Computed values

Crystal, Space group, Theory, Remark, E − E(Cmme) [meV/atom]
B2 W0.5Mo0.5, "Pm-3m, No. 221", PW91, doubtful: it includes the strain energy of another functional's geometry, -11.72